Nb5Se4 (I4/m), Pt substituting for Nb (7-fold site), 1 in 15 / optB88-vdW (remark: doubtful: it includes the strain energy of another functional's geometry) / substitutional energy: 1.23 eV
tetragonal CrPO₅ (P4/n), sheet, 1 layer / r²SCAN+rVV10 / max. atomic spin moment ms: 0.870 μ_B
monoclinic HfTeSe₄ (C2/m) / HSE03+SOC / computed energy gap: 0.76 eV
(112̄0) rhombohedral LaPt₄CuGa₂ surface (R3̄m), 8.5 Å film / rev-vdW-DF2 (remark: doubtful: it includes the strain energy of another functional's geometry) / γ_surf: 1.48 J/m2